Computed values

monoclinic Ge₂STe in Cm, (010) facet, 9.9 Å thick film
functional: HSE06@PBE
electron affinity: 3.96 eV

rhombohedral SnMnCl₆ in R3, 2D sheet, N = 2 layers
functional: PBE
remark: doubtful: the reference from which the result counts may be unsound
electron affinity: 5.02 eV

monoclinic WSTe in Cm, 2D sheet, N = 2 layers
functional: PBE+D3(BJ)
remark: doubtful
electron affinity: 4.19 eV

rhombohedral Al₂CTe in R3m, (112̄0) facet, 3.6 Å thick film
functional: LDA
electron affinity: 3.82 eV

YNbO4 in P2/c, (001) surface, 7.9 Å film
functional: PBE
electron affinity: 3.40 eV

orthorhombic ZnMg₂O₃ in Immm, (010) facet, 8.5 Å thick film
functional: PBE
electron affinity: 2.66 eV

rutile SnO₂, (100) facet, 7.2 Å thick film
functional: HSE06@PBE
electron affinity: 6.21 eV
lab value: SnO2 (P42/mnm): electron affinity 4.9 eV

moganite (SiO2) in C2/c, (001) surface, 10.3 Å film
functional: r²SCAN
electron affinity: 4.40 eV
lab value: SiO2 (phase not stated): electron affinity 0.9 eV

Nowotny–Juza ZnLiN, (110) facet, 10.4 Å thick film
functional: MS2
electron affinity: 3.23 eV

tetragonal ZnMg₃S₄ in P4/mmm, (110) facet, 7.6 Å thick film
functional: RPBE
electron affinity: 3.31 eV

monoclinic HfSSe in P2/m, 2D sheet, 1L nanosheet
functional: HSE06@PBE
electron affinity: 4.81 eV

PbSnTe2 in P4/mmm, (110) surface, 16.2 Å film
functional: PBE
electron affinity: 3.84 eV